Computed values

Ge<sub>3</sub>Sn (space group P-4m2) was studied in PBE, where its density equals 5.198 g/cm³, its mean distance to the nearest neighbour equals 2.566 Å, its lattice constant a equals 4.230 Å, its lattice constant c equals 6.009 Å and its mean distance from the Sn site to its 4 nearest neighbours equals 2.654 Å. Within LDA, CeOSe (space group F-43m) is found to have a volume of 20 Å³/atom.